Computed values

Task: estimate the r²SCAN+rVV10 result for orthorhombic Ba3ZrTi2O9 (space group Pmm2).
Answer: electron effective mass 0.83 m₀

Task: estimate the HSE06 hybrid DFT result for orthorhombic In3AlSbP3 (space group Pmm2).
Answer: computed smallest valence-to-conduction band gap at the same k-point 0.985 eV

Task: estimate the GGA-PBEsol result for Sc2InGaO6 (space group R3).
Answer: lowest zone-centre optic mode frequency (negative when imaginary) 161.3 1/cm

Task: estimate the WC result for rhombohedral GeSe (space group R3m).
Answer: computed energy band gap 0.26 eV
When GeSe (orthorhombic, Pnma) is measured, the band gap is 1.16 eV.

Task: estimate the PET-MAD-S 1.6 (machine-learned potential) result for orthorhombic WTa3O8 (space group Pmmm) (-0.8% uniaxial strain parallel to [100]).
Answer: average volume per atom 11.5 Å^3/atom

Q: What does MACE-MPA-0 (machine-learned potential) give for tetragonal PdAuAg6 (space group P4/mmm)?
A: The average volume per atom is 17.6 Å^3/atom.

Task: estimate the PET-OMat-S (machine-learned potential) result for HfMoN2 (space group P-6m2).
Answer: average volume per atom 10.7 Å^3/atom

Task: estimate the GFN1-xTB (tight binding) result for hexagonal ZrWS4 (space group P-6m2) ((0001)-plane biaxial strain: -1%) (remark: doubtful: it relaxed to a cell whose proportions differ from the given one's by over 8%).
Answer: average volume per atom 18.8 Å^3/atom

Task: estimate the GGA-PBEsol result for orthorhombic Hf2VTiN4 (space group Cmmm) (constrained to the Hf2ZrTiN4 lattice).
Answer: computed energy band gap 0.00 eV

Task: estimate the RPBE result for hexagonal BaPtAl (space group P-6m2) (remark: doubtful: it includes the strain energy of another functional's geometry).
Answer: formation energy from the elements -0.67 eV atom⁻¹

Q: What does MACE-MPA-0 (machine-learned potential) give for trigonal PbHgZnS3 (space group P3m1)?
A: The elastic constant C11 is 54.50 GPa, the elastic constant C12 is 33.93 GPa, the elastic constant C13 is 28.16 GPa, the elastic constant C33 is 77.01 GPa and the elastic constant C44 is -13.08 GPa.

Task: estimate the GGA-PBE result for trigonal Sm3Co2Cu2P4 (space group P-3m1).
Answer: formation energy from the elements -0.89 eV atom⁻¹